Simulation summary

An O atom (bonded to 1 In, 1 Ga and 2 Zn; 2.95 Å from the defect) at an O vacancy holding one H (charge -1; as H on metal; the missing O was bonded to 3 In and 1 Zn; nearest metals Zn at 1.9 Å, In at 2.2 Å, In at 2.2 Å, In at 2.8 Å and Zn at 3.5 Å) in non-crystalline In–Ga–Zn oxide with [In]:[Ga]:[Zn] = 2:1:1 was studied in DFT (r2SCAN) (remark: such values missed their lab check; a learned potential made the glass; it may ionize in a larger cell; metals trap two of the electrons, and in HSE06 such forms are almost never as stable as charge +1), where its ¹⁷O C_Q equals 2.66 MHz and its electric-field-gradient (EFG) asymmetry η equals 0.49.
Within HSE06 on r2SCAN geometries, an O atom (bonded to 2 Ga at 1.82 to 1.85 Å) in amorphous InGaZnO$_{4}$ cooled from the melt at 270 K/ps (defect-free, quenched sample 6) (remark: such values missed their lab check; a learned potential made the glass; the sign means little, as η is near 1) is found to have a ¹⁷O C_Q of 4.83 MHz.
An O atom (bonded to 2 In and 1 Zn; to 4 In without the defect; 2.53 Å from the defect) at interstitial H (charge -1; as H on metal; nearest metals In at 1.9 Å, In at 1.9 Å, In at 2.8 Å, Zn at 3.0 Å and Zn at 3.2 Å) in non-crystalline In–Ga–Zn oxide with [In]:[Ga]:[Zn] = 5:1:6 was studied in DFT (r2SCAN) (remark: such values missed their lab check; a learned potential made the glass; usually not the lowest form at this charge), where its ¹⁷O C_Q equals -4.28 MHz and its electric-field-gradient (EFG) asymmetry η equals 0.82.
Within HSE06 on r2SCAN geometries, an O atom (bonded to 1 Ga and 2 Zn; 2.70 Å from the defect) at an O vacancy (charge 0; the missing O was bonded to 1 In and 3 Zn; nearest metals In at 1.2 Å, Zn at 2.0 Å, Zn at 2.4 Å, Zn at 2.8 Å and Zn at 3.3 Å) in non-crystalline In–Ga–Zn oxide with [In]:[Ga]:[Zn] = 3:1:1 (remark: such values missed their lab check; a learned potential made the glass) is found to have a ¹⁷O C_Q of -4.31 MHz.
Within DFT (r2SCAN), an O atom (bonded to 3 Ga; 3.69 Å from the defect) at interstitial H (charge -1; as H on metal; nearest metals Ga at 1.5 Å, Ga at 2.8 Å, Ga at 3.1 Å, Ga at 3.3 Å and In at 3.4 Å) in a-InGaO (In:Ga = 1:5) (remark: such values missed their lab check; a learned potential made the glass; usually not the lowest form at this charge) is found to have a ¹⁷O C_Q of 5.59 MHz and an electric-field-gradient (EFG) asymmetry η of 0.25.
An O atom (bonded to 1 In and 2 Ga; 3.64 Å from the defect) (the lower in coupling of 2 such) at interstitial H (charge -1; as a hydroxyl; nearest metals Ga at 2.5 Å, Ga at 2.6 Å, Zn at 2.6 Å, In at 2.8 Å and Ga at 2.8 Å) in non-crystalline In–Ga–Zn oxide with [In]:[Ga]:[Zn] = 1:2:1 was studied in HSE06 on r2SCAN geometries (remark: such values missed their lab check; a learned potential made the glass; it may ionize in a larger cell; metals trap two of the electrons, and in HSE06 such forms are almost never as stable as charge +1; the sign means little, as η is near 1), where its ¹⁷O C_Q equals 3.67 MHz.
Within DFT (r2SCAN), an O atom (bonded to 2 In and 1 Ga; 2.78 Å from the defect) at interstitial H (charge -1; as a hydroxyl; nearest metals In at 2.6 Å, In at 2.6 Å, In at 3.2 Å, Ga at 3.2 Å and In at 3.3 Å) in a-InGaO (In:Ga = 3:1) (remark: such values missed their lab check; a learned potential made the glass; it may ionize in a larger cell; metals trap two of the electrons, and in HSE06 such forms are almost never as stable as charge +1) is found to have a ¹⁷O C_Q of 5.80 MHz and an electric-field-gradient (EFG) asymmetry η of 0.40.
An O atom (bonded to 2 In and 2 Zn; 2.83 Å from the defect) at an O vacancy holding two H (charge 0; as two H on metals; the missing O was bonded to 1 In, 1 Ga and 2 Zn; nearest metals Zn at 2.0 Å, Zn at 2.0 Å, Ga at 2.5 Å, In at 2.8 Å and Zn at 3.1 Å) in non-crystalline In–Ga–Zn oxide with [In]:[Ga]:[Zn] = 2:1:2 was studied in DFT (r2SCAN) (remark: such values missed their lab check; a learned potential made the glass; includes a lasting rearrangement of the glass), where its ¹⁷O C_Q equals -2.56 MHz and its electric-field-gradient (EFG) asymmetry η equals 0.61.
Within HSE06 on r2SCAN geometries, an O atom (bonded to 1 In and 3 Zn; 2.67 Å from the defect) at an O vacancy holding one H (charge +1; as H on metal; the missing O was bonded to 2 In and 2 Zn; nearest metals In at 1.9 Å, Zn at 1.9 Å, In at 2.4 Å, Zn at 2.4 Å and Zn at 3.7 Å) in non-crystalline In–Ga–Zn oxide with [In]:[Ga]:[Zn] = 2:1:3 (remark: such values missed their lab check; a learned potential made the glass) is found to have a ¹⁷O C_Q of -1.97 MHz.